When ordered Al0.25Ga0.75P0.5As0.5 [Cm] (under an applied pressure of 3 GPa) is calculated with DFT-r2SCAN, the calculated band gap is 1.59 eV.

We ran HSEsol on GaAl4BAs6 [P3m1] and found that its calculated band gap is 0.93 eV.

We ran HSE06+D3 on C2H6Hg [P21/c] (applied [001]–[010] shear of +2.25%) and found that its calculated band gap is 5.23 eV.

We ran M11-L on ordered Zn0.5Cd0.5SiAs2 [I-4] and found that its calculated band gap is 1.40 eV.

We ran vdW-DF2 on Ba4GeTeIBr [P2/m] (remark: doubtful: the gap is so narrow that the bands may be crossed or inverted) and found that its calculated band gap is 0.05 eV.

We ran DFT-PBEsol on Zr4Mo7Ge6 [Im-3m] (fixed Zr4Co7Ge6 cell) and found that its calculated band gap is 0.00 eV.

When ReNb2WSe8 [Pmm2] is calculated with DFT (LDA), the calculated band gap is 0.00 eV.

We ran PBE0 on calcium silicofluoride [R-3] (ε_[0001] = +1%, uniaxial) and found that its calculated band gap is 10.53 eV.

We ran DFT-PBEsol on ZrNi2In5 [I4/mmm] ((001) in-plane biaxial strain of +1%) and found that its calculated band gap is 0.00 eV.

When B2 YPd is calculated with DFT-r2SCAN, the calculated band gap is 0.00 eV.

We ran DFT-HSE06 on In4BP5 [R3m] (fixed Ga4BP5 cell) (remark: doubtful) and found that its calculated band gap is 0.40 eV.

We ran TM on Na3SF [Pm-3m] and found that its calculated band gap is 2.71 eV.

We ran DFT-HSE06 on YLuC3N6 [Cm] and found that its calculated band gap is 3.60 eV.

When ordered Mg0.25Zn0.75S0.75Se0.25 [Cm] is calculated with DD-r²SCANH, the calculated band gap is 3.71 eV.

We ran PBEsol+DMFT on RbNaMnF5 [Pmmm] and found that its calculated band gap is 2.24 eV.

When ordered Ge0.5Sn0.5VC [I-4m2] is calculated with DFT-PBEsol, the calculated band gap is 0.00 eV.